{"formula": "(001) silicon with a SiO₂ overlayer", "case": "Si dangling bond (backed by three Si, a model of the Pb1 centre) near the interface, 0.6 Å into the Si from interface 2, total charge 0, reaction: Si-H + H′2 → Si-H′ + HH′", "xc": "HISS + transition-state theory with a kT/h prefactor", "remark": "one path at one site in one model; the same calculation in HSE06 missed its lab check", "log10 of the zero-point-corrected forward rate per second (at 125 °C)": -21.2, "log10 of the zero-point-corrected forward rate per second (at 400 °C)": -7.0, "log10 of the zero-point-corrected reverse rate per second (at 125 °C)": -23.5, "log10 of the zero-point-corrected reverse rate per second (at 400 °C)": -8.4}
{"formula": "polar Pca2₁ ZrO₂ containing La on 12.5% of cation sites together with compensating O-site vacancies on 3.12% of O sites", "case": "zero external stress, random alloy modelled by one Zr₂₈La₄O₆₂ SQS", "xc": "r2SCAN+rVV10", "remark": "the polar phase is strongly distorted", "density [g/cm³]": 6.045, "effective polar phonon frequency [cm-1]": 264}
{"formula": "B in place of one Si atom 1.9 Å below the Si-terminated NbSi2(10-12) surface", "xc": "rev-vdW-DF2", "remark": "this method missed its lab check on pure metals", "substitution energy (B taken from gaseous BH3 minus 3/2 H2, Si returned to solid Si) [eV]": 0.32, "segregation energy (from the like site 4.1 Å deep, negative if this site is favored) [eV]": -0.27}
{"formula": "In-Ga-Zn oxide (amorphous, 1:2:1 metal atomic ratio)", "case": "O atom (bonded to 1 In and 2 Ga; 1.43 Å from the defect) at an O vacancy holding two H (charge +2; as one H on metal and a hydroxyl; the missing O was bonded to 1 Ga and 3 Zn; nearest metals Zn at 1.8 Å, Zn at 1.9 Å, Zn at 2.1 Å, Ga at 2.4 Å and In at 3.4 Å)", "xc": "r²SCAN", "remark": "not checked against measurements; a learned potential made the glass; without the cell's charged background, about 0.2 eV higher per unit of positive charge; with the core hole its sign may differ", "initial-state O 1s binding-energy shift (relative to its element's mean in the defect-free film) [eV]": 0.46, "initial-state O 1s binding-energy shift (relative to the same atom without the defect) [eV]": 1.30}
{"formula": "the aqueous equilibrium [Co(C6H6O7)(H2O)3] ⇌ [Co(C6H5O7)(H2O)3]⁻ + H⁺", "case": "ligand, in any protonation state: citrate", "xc": "r2SCAN-D4/SMD//B3LYP-D4 with 12 explicit outer waters", "remark": "the same calculation in ωB97M-V/SMD missed its lab check; the method's mean absolute error on like measurements is 2.6 log units", "pKa at 25 °C": 3.0}
{"formula": "gas-phase dissociative electron attachment e⁻ + RhCp(CO)(NMe3) → Rh(CO)(NMe3)⁻ + Cp", "xc": "r2SCAN-D4//ωB97X-D3(BJ)", "remark": "not checked against measurements", "thermochemical threshold energy at 0 K [eV]": 2.08}
{"formula": "near-interface N_O in an a-Al₂O₃/a-InGaZnO₄ stack", "case": "6.5 Å deep in a-InGaZnO₄, measured from interface 1", "xc": "TASK", "remark": "one site in one model; includes a wider rearrangement of the stack; the same calculation in HSE06 missed its lab check", "transition level above valence band of amorphous InGaZnO4 (+2/-1) [eV]": 1.33}
{"formula": "Cu2As", "sg": "P4/nmm", "case": "r2SCAN structure", "xc": "LAK + Boltzmann transport with a constant mean free path", "remark": "not checked against measurements", "transverse orbital magnetoresistance Δρ/ρ (averaged over three axes, with field times mean free path at 100 T nm) [%]": 1.0, "transverse orbital magnetoresistance Δρ/ρ (averaged over three axes, with field times mean free path at 1000 T nm) [%]": 30, "longitudinal orbital magnetoresistance Δρ/ρ (averaged over three axes, with field times mean free path at 100 T nm) [%]": 0.44, "longitudinal orbital magnetoresistance Δρ/ρ (averaged over three axes, with field times mean free path at 1000 T nm) [%]": 13}
{"formula": "clean (001)-oriented C54 TiSi₂ surface", "case": "surface Ti atom (bonded to 8 Si, and to C and Co of the adsorbate; level with the adsorbate-free surface's top heavy atom) beside reacted CoCp(CO)2 (split into C5H5Co (on Si and Ti), CO (on Ti) and CO (on Si and Ti)), adsorbate coverage of 0.64 per nm²", "xc": "PBEsol ΔSCF on r2SCAN+rVV10 geometries", "remark": "its lab check passed, but had no case like this; the thin slab distorts; the surface is metastable, as it has a lower form; its calibration, in a metal, may not carry over; other products may be lower", "core-level Ti 2p3/2 binding energy (from the Fermi level, calibrated to one measured line) [eV]": 453.64}
{"formula": "polar Pca2₁ ZrO₂ containing Y on 6.25% of cation sites together with compensating O-site vacancies on 1.56% of O sites", "case": "(111)-oriented film, ε = +1% (biaxial), one Zr₃₀Y₂O₆₃ special quasirandom structure, monodomain, x1 along the long cell axis, x3 along P referenced to fluorite", "xc": "r2SCAN+rVV10", "remark": "not checked against measurements", "elastic constant C44 [GPa]": 78, "elastic constant C55 [GPa]": 68, "elastic constant C66 [GPa]": 103}
{"formula": "asymmetric 83° (7̄ 3̄ 2)/(1 3̄ 2) GB in θ-phase CuAl₂", "xc": "LAK + Landauer transport", "remark": "the same calculation in r2SCAN missed its lab check on pure metals' clean boundaries; a form of nearly equal energy has another resistance", "specific resistance [fΩ m²]": 0.783, "mean electron reflection probability (incident from the (-7 -3 2) grain) [%]": 41.4, "mean electron reflection probability (incident from the (1 -3 2) grain) [%]": 42.6, "Landauer conductance per area [×10¹⁵ S/m²]": 0.5362}
{"formula": "O-precovered Ru(0001) (0.25 ML, hcp sites, 2×2)", "case": "Al atom (bonded to O and 2 C, and to O of the surface) of intact adsorbed AlMe2(OiPr), adsorbate coverage of 0.99 per nm²", "xc": "PBEsol ΔSCF on r2SCAN+rVV10 geometries", "remark": "not checked against measurements", "core-level Al 2p3/2 binding-energy shift (relative to Al bonded to O and 2 C in gaseous AlMe2(OiPr), after adding the adsorbate-free surface's work function) [eV]": -1.56}
{"formula": "Ta-terminated rock-salt TaN(111), 7 atomic planes thick, sandwiched between Os₂Al₃-type Ru₂Al₃(110)", "case": "bottom layer first, near-coincidence cell with 4, 15 and 4 surface unit cells, strain no more than 3.2%, twist angles between neighbouring crystals' close-packed directions θ_1 = 11°, θ_2 = 11°", "xc": "r²SCAN", "remark": "this method missed its lab check; an idealized interface", "work of adhesion (between the TaN and the upper Ru2Al3) [J/m²]": 4.62}
{"formula": "cubic GaP", "case": "lithium substitutional on gallium, lowest-energy configuration for each charge state", "xc": "DD-r2SCAN", "remark": "not checked against measurements", "relaxation volume (charge -1, Fermi level at the valence band top) [Å³]": 1.3, "relaxation volume (charge -1, Fermi level at the conduction band bottom) [Å³]": 4.2, "slope of the formation energy with tensile biaxial strain in the (001) plane (charge -1, Fermi level at the valence band top) [meV/%]": -9, "slope of the formation energy with tensile strain under uniaxial stress along [110] (charge -1, Fermi level at the valence band top, minimum over orientations) [meV/%]": -25, "slope of the formation energy with tensile strain under uniaxial stress along [110] (charge -1, Fermi level at the valence band top, maximum over orientations) [meV/%]": 16}
{"formula": "zinc-blende InP", "sg": "F-43m", "case": "Na migration by the interstitial mechanism, path: the lowest for long-range travel, charge +1", "xc": "PBEsol", "remark": "the same calculation in r2SCAN missed its lab check", "migration volume (positive if pressure raises the barrier) [Å³]": 2.8, "slope of the migration barrier with tensile biaxial strain in the (001) plane [meV/%]": -10, "slope of the migration barrier with tensile strain under uniaxial stress along [110] (minimum over orientations) [meV/%]": -27, "slope of the migration barrier with tensile strain under uniaxial stress along [110] (maximum over orientations) [meV/%]": 16}
{"formula": "otherwise saturated H/Si(110) surface", "case": "reaction SiH2CH3* + H* → SiH2* + CH4(g) (elimination from an adsorbed fragment; the group's CH3 leaves with the other site's H) at two bonded surface atoms (Si-SiH2CH3 and Si-H), simulation box cross-sectional area: 1.25 nm2", "xc": "HSE06-D3(BJ)//r2SCAN+rVV10", "remark": "its k-points omit Γ, so the gap may be too wide", "calculated gap of the thin slab with its surface states (before the step) [eV]": 2.49, "highest occupied level of the slab (before the step, relative to vacuum) [eV]": -5.38, "lowest unoccupied level of the slab (before the step, relative to vacuum) [eV]": -2.89, "calculated gap of the thin slab with its surface states (at the transition state) [eV]": 2.22}
{"formula": "the aqueous cleavage of the Si-O bond of Si(OH)2-O in the ring Si(OH)2O(Si(OH)2O)2 (a cluster model of strained SiO2) by water", "case": "3 further explicit waters, in pure water, associative path", "xc": "LC-ωPBE-D3(BJ)/SMD//B3LYP-D4", "remark": "this method missed its lab check; in ωB97M-V/SMD it lies below a neighboring minimum, so is no barrier from that side", "Gibbs energy of the first transition state relative to the separated reactants (Si-O forms and 2 H transfers, 25 °C) [kJ/mol]": 70.2}
{"formula": "anion dissociation (AlCl(OSiH₃)⁻ → Al(OSiH₃) + Cl⁻, gas phase)", "xc": "ωB97M-V//ωB97X-D3(BJ)", "remark": "not checked against measurements", "dissociation energy at 0 K [eV]": 1.47}
{"formula": "a-HfO₂ slab with 6.7 surface OH per nm²", "case": "reaction O-H* + ZrCl4 → O-ZrCl3* + HCl, 1.19 nm² of surface per supercell", "xc": "rev-vdW-DF2//r2SCAN+rVV10", "remark": "not checked against measurements; includes a surface proton's move; one patch of a glass that a learned potential made", "reaction energy (from the separated reactants to the adsorbed products) [eV]": -1.51, "reaction energy (from the separated reactants to the separated products) [eV]": -1.22, "desorption energy of the gaseous product [eV]": 0.28}
{"formula": "near-interface trivalent carbon defect (C in place of a top-layer Si, bound to three C) in model 4 of the polar-face SiO₂/4H-SiC stack", "case": "0.9 Å into the 4H-SiC from interface 1, the Si face, (0001), of 4H-SiC against SiO2, total charge 0, reaction: C-H → bare C + H on a nearby anion", "xc": "RPBE + transition-state theory with a kT/h prefactor", "remark": "one path at one site in one model; the same calculation in HSE06 missed its lab check", "log10 of the zero-point-corrected forward rate per second (at 125 °C)": -34.5, "log10 of the zero-point-corrected forward rate per second (at 400 °C)": -14.9}
{"formula": "gas-phase dissociative electron attachment e⁻ + LaHEt2 → LaEt2⁻ (rearranged) + H", "xc": "ωB97M-V//ωB97X-D3(BJ)", "remark": "not checked against measurements", "thermochemical threshold energy at 0 K [eV]": 2.52}
{"formula": "gaseous RuF", "case": "name: ruthenium monofluoride", "xc": "binary-encounter-Bethe (BEB) theory on Hartree-Fock orbitals with an ωB97M-V threshold", "remark": "not checked against measurements; its ionization threshold is unsure; Hartree-Fock's electronic state may differ from DFT's", "peak total electron-impact ionization cross section [Å²]": 7.08, "electron energy at the peak of the ionization cross section [eV]": 87}
{"formula": "gas-phase reaction Ge(vinyl)Cl3 → GeHCl3 + C2H2", "xc": "PBE0-D3(BJ)", "magnitude of the transition state's imaginary frequency [cm-1]": 910, "C-H distance in the transition state (breaking bond) [Å]": 1.601, "Ge-C distance in the transition state (breaking bond) [Å]": 2.161, "Ge-H distance in the transition state (forming bond) [Å]": 1.624}
{"formula": "Ir(111) surface with a 1/4 ML (2×2) oxygen overlayer in fcc hollow sites", "case": "Br atom (bonded to Br) of intact adsorbed Br2, adsorbate coverage of 0.98 per nm²", "xc": "PBEsol ΔSCF on r2SCAN+rVV10 geometries", "remark": "at best metastable, as a reacted form is lower", "core-level Br 3d5/2 binding energy (from the Fermi level, calibrated to one measured line) [eV]": 66.96}
{"formula": "(Al_Hf, V_O) defect pair at the 180° domain wall parallel to (100) in the polar orthorhombic Pca2₁ phase of Hf₀.₅Zr₀.₅O₂", "case": "polar layers in register with no change of tetragonal pattern, alternating cation planes normal to c, complex with q = +1 at (0, 0, 0) and (0.25, -0.25, 0.25) referred to the non-polar parent cell, O site in 3-fold coordination, domain boundary area of 51 Å² per complex", "xc": "PBEsol on r2SCAN+rVV10 geometries", "remark": "not checked against measurements; the defect partly reverses its neighbours; the defect changes its form as the wall passes; uncorrected for its images' field, which can attract the wall", "size of its energy difference between the two domains [eV]": 0.369}
{"formula": "rhombohedral Sb₂Te₃", "sg": "R3̄m, No. 166", "case": "interstitial ruthenium atom", "xc": "r2SCAN+rVV10 with HSE06 band edges", "remark": "an unsure finite-size correction; a lower state may be missing; such peaks were too low in GaN; this method missed its lab check on levels", "emission peak if radiative (electron capture at charge +1) [eV]": 0.20}
{"formula": "product complex (PC) for the ligand exchange Zn(CH₃)₂(g) + BH₃(g) → ZnH(CH₃)(g) + BH₂CH₃(g)", "case": "singlet spin state", "xc": "PBE0-D3(BJ)//ωB97X-D3(BJ)", "remark": "not checked against measurements", "enthalpy at 298 K relative to the separated reactants [kJ/mol]": -147.3}
{"formula": "a-InGaO (In:Ga = 1:5)", "case": "Ga atom (bonded to 4 O; 3.42 Å from the defect) at interstitial H (charge +1; as a hydroxyl; nearest metals In at 2.4 Å, Ga at 2.5 Å, In at 2.6 Å, Ga at 3.0 Å and Ga at 3.4 Å)", "xc": "r²SCAN", "remark": "not checked against measurements; a learned potential made the glass; without the cell's charged background, about 0.2 eV higher per unit of positive charge; with the core hole its sign may differ", "initial-state Ga 1s binding-energy shift (relative to its element's mean in the defect-free film) [eV]": -0.17, "initial-state Ga 1s binding-energy shift (relative to the same atom without the defect) [eV]": 0.03}
{"formula": "Si(001)/SiO₂/HfO₂ structure with aluminum incorporated in the gate dielectric", "case": "model's only O atom bonded to two Hf, one Al and one Si in the amorphous HfO2 in a stack", "xc": "PBEsol on HSE06 geometries", "remark": "atoms' shifts narrowly missed their lab check; one small model of the interface; includes this model's interface dipole", "initial-state O 1s binding-energy shift (relative to the mean line inside the amorphous SiO2 on the channel's upper face) [eV]": 1.52}
{"formula": "gas-phase dissociative electron attachment e⁻ + Mo(EtCp)2H2 → Mo(EtCp)H2 + EtCp⁻", "xc": "ωB97M-V//ωB97X-D3(BJ)", "remark": "not checked against measurements", "thermochemical threshold energy at 0 K [eV]": 3.24}
{"formula": "alpha-Al2O3", "sg": "R-3c", "case": "interstitial Co", "xc": "HSE06", "remark": "this charge state isn't settled", "distance from the Co atom to its nearest neighbour, O (charge +3) [Å]": 1.87, "distance from the Co atom to its nearest neighbour, O (charge +2) [Å]": 1.97, "distance from the Co atom to its nearest neighbour, O (charge +1) [Å]": 2.04, "distance from the Co atom to its nearest neighbour, O (charge -1) [Å]": 1.81, "distance from the Co atom to its nearest neighbour, O (charge -2) [Å]": 2.02, "distance from the Co atom to its nearest neighbour, O (charge -3) [Å]": 1.93}
{"formula": "rock-salt TiN", "sg": "Fm-3m", "case": "In migration by the vacancy mechanism, path: the lowest for long-range travel, on Ti's site, paired with a vacancy of Ti", "xc": "PBEsol", "remark": "a rival form or path lies close; not checked against measurements", "migration volume (positive if pressure raises the barrier) [Å³]": 6.5, "slope of the migration barrier with tensile biaxial strain in the (001) plane (minimum over orientations) [meV/%]": -300, "slope of the migration barrier with tensile biaxial strain in the (001) plane (maximum over orientations) [meV/%]": -141, "slope of the migration barrier with tensile strain under uniaxial stress along [100] (minimum over orientations) [meV/%]": -125, "slope of the migration barrier with tensile strain under uniaxial stress along [100] (maximum over orientations) [meV/%]": 7}